crystal  space group  functional  result
LuBi11W4Te4O42  P1, No. 1  r2SCAN+U  E_f -1.7 eV/atom
Ti3Nb2B4C4  R-3m, No. 166  PBEsol  theoretical density 5.67 g/cm^3; signed distance to the hull of all other phases (positive above) 212 meV/atom; DOS at E_F 0.30 per eV per atom